Compound & Symmetry & System & Functional & Remark & Result \\
\hline
zinc-blende GaP & F-43m & Zn on Ga's site next to Zn on Ga's site, charge -1, spin 1/2, about C2v symmetry, nucleus: Ga with 4 P at 2.36 to 2.38 Å, 5.91 Å from the atom with the most spin, mean of 2 alike & HSE06 hybrid DFT & probably depends on the cell's size & Voronoi spin population of the atom 0.010 electrons; s-projected spin magnetization within the atom's PAW sphere -0.001 electrons; N$_{p}$↑ − N$_{p}$↓ in the atom's PAW sphere 0.009 electrons; d-orbital spin population in the atom's PAW sphere 0.005 electrons \\
monoclinic ZrO2 & P21/c & Tc on Zr's site, charge -3, spin 1, about C1 symmetry, nucleus: Zr with 7 O at 2.05 to 2.29 Å, 3.19 Å from the atom with the most spin & DD-PBE0 on HSE06 geometries & this charge is never the stable one; the ground state is unsure & Voronoi spin population of the atom 0.004 electrons \\
Ge-I & - & Sb$_\text{Ge}$-V$_\text{Ge}$, at the measured lattice, charge -2, spin 1/2, about Cs symmetry, nucleus: Ge with 4 Ge at 2.46 to 2.52 Å, 4.46 Å from the atom with the most spin, mean of 2 alike & HSE06 hybrid DFT & probably depends on the cell's size & Voronoi spin population of the atom 0.012 electrons; s-projected spin magnetization within the atom's PAW sphere 0.002 electrons; N$_{p}$↑ − N$_{p}$↓ in the atom's PAW sphere 0.007 electrons \\
ordered Hf$_{0.5}$Zr$_{0.5}$O$_{2}$ & #7 & N$_\text{O}$-Ta$_\text{Hf}$, polar orthorhombic phase, Hf and Zr in alternate (001) planes, charge -1, spin 1/2, on the O site with 2 Hf and 2 Zr at a mean 2.19 Å, about C1 symmetry, nucleus: Hf with 7 O at 2.03 to 2.29 Å, 3.82 Å from the atom with the most spin & r2SCAN on HSE06 geometries & - & Voronoi spin population of the atom 0.003 electrons \\
4H-SiC & - & As$_\text{Si}$-Sc$_\text{Si}$, 4H polytype, charge +1, spin 1/2, on the hexagonal site of Si and the quasi-cubic site of Si, about Cs symmetry, nucleus: Si with 4 C at 1.86 to 1.88 Å, 1.86 Å from the atom with the most spin, mean of 2 alike & r2SCAN on HSE06 geometries & - & Voronoi spin population of the atom -0.002 electrons \\
monoclinic HfO$_{2}$ & #14 & F$_\text{O}$-Lu$_\text{Hf}$, charge -1, spin 1/2, on the O site with 3 Hf at a mean 2.08 Å, about C1 symmetry, nucleus: Hf with 7 O at 2.07 to 2.25 Å, 3.2 Å from the atom with the most spin & HSE06 hybrid DFT & - & Voronoi spin population of the atom 0.165 electrons; s-projected spin magnetization within the atom's PAW sphere 0.001 electrons; N$_{p}$↑ − N$_{p}$↓ in the atom's PAW sphere 0.003 electrons; d-orbital spin population in the atom's PAW sphere 0.138 electrons \\
wurtzite ZnO & P63mc & S on O's site, charge +1, spin 1/2, about C1 symmetry, nucleus: O with 4 Zn at 1.94 to 1.99 Å, 3.28 Å from the atom with the most spin & r2SCAN on HSE06 geometries & this charge is never the stable one; not fully relaxed; probably depends on the cell's size; sensitive to the k-mesh & Voronoi spin population of the atom 0.020 electrons \\
hexagonal La$_{2}$O$_{3}$ & - & F$_\text{O}$-Zr$_\text{La}$, charge -1, spin 1/2, on the O site with 6 La at a mean 2.73 Å, about C1 symmetry, nucleus: F with 5 La at 2.61 to 2.93 Å and 2 O at 2.94 to 2.98 Å, part of the defect, 2.77 Å from the atom with the most spin & HSE06 hybrid DFT & the cell is far too small for this state & Voronoi spin population of the atom 0.001 electrons \\
C & #227 & point defect Ga$_\text{C}$, charge 0, spin 1/2, about C3v symmetry, nucleus: C with 4 C at 1.49 to 1.56 Å, 1.49 Å from the atom with the most spin, mean of 3 alike & r2SCAN on HSE06 geometries & - & Voronoi spin population of the atom 0.011 electrons \\
β-Si$_{3}$N$_{4}$ & #176 & Hf$_\text{Si}$-Si$_\text{N}$, charge -2, spin 1/2, on the N site with 3 Si at a mean 1.74 Å, about C1 symmetry, nucleus: Si with 4 N at 1.70 to 1.75 Å, 5.11 Å from the atom with the most spin & PBEsol on HSE06 geometries & - & Voronoi spin population of the atom 0.011 electrons \\
rutile SnO$_{2}$ & #136 & Al$_\text{Sn}$-Al$_\text{Sn}$, charge 0, spin 1, about C1 symmetry, nucleus: Sn with 6 O at 2.06 to 2.10 Å, 3.54 Å from the atom with the most spin & HSE06 hybrid DFT & - & Voronoi spin population of the atom -0.001 electrons; s-projected spin magnetization within the atom's PAW sphere -0.001 electrons; N$_{p}$↑ − N$_{p}$↓ in the atom's PAW sphere -0.001 electrons \\
wurtzite GaN & P63mc & Fe on Ga's site next to Sn on Ga's site, charge +1, spin 5/2, about Cs symmetry, nucleus: Fe with 4 N at 1.95 to 1.99 Å, part of the defect and with the most spin & HSE06 hybrid DFT & - & Voronoi spin population of the atom 4.133 electrons; s-projected spin magnetization within the atom's PAW sphere 0.017 electrons; N$_{p}$↑ − N$_{p}$↓ in the atom's PAW sphere 0.091 electrons; d-orbital spin population in the atom's PAW sphere 3.931 electrons \\